According to rev-vdW-DF2, an ordered monolayer of the phosphonic acid C18H39O3P (R-PO(OH)2 → RPO3H* + H*, R = octadecyl, H* on a surface anion) on clean hexagonal La2O3(0001) (molecular coverage 3.74 nm⁻², 2 per periodic cell) (remark: this kind of calculation missed its lab check; such tilts were far too large; protons moved, so the layer isn't quite the equation's product; includes a rearrangement of the surface) has a mean tilt of the tails from the surface normal of 50.5 degrees. According to r2SCAN meta-GGA, a Zn atom (bonded to 4 O at 1.95 to 2.04 Å) in amorphous In-Ga-Zn oxide (In:Ga:Zn = 1:1:4) (defect-free, quenched sample 5) (remark: such values missed their lab check; a learned potential made the glass; the sign means little, as η is near 1) has a quadrupole coupling C_Q of ⁶⁷Zn of -17.8 MHz and a field-gradient asymmetry η of 0.91. According to HSE06 on r2SCAN geometries, an In atom (bonded to 6 O; 2.58 Å from the defect) at interstitial H (charge -1; as a hydroxyl; nearest metals In at 2.4 Å, In at 2.6 Å, Zn at 2.7 Å, Zn at 2.7 Å and In at 2.8 Å) in amorphous In-Zn-O with In:Zn = 2:1 (remark: such values missed their lab check, which had only other elements; a learned potential made the glass; it may ionize in a larger cell; metals trap two of the electrons, and in HSE06 such forms are almost never as stable as charge +1) has a quadrupole coupling C_Q of ¹¹⁵In of 158 MHz. At the RPBE on r2SCAN geometries level, an added K atom in a-Mo2C (initially placed in the largest voids and relaxed, averaged over sites) (remark: not checked against measurements; a learned potential made the glass) shows a solution energy (against bulk K) of 4.67 eV.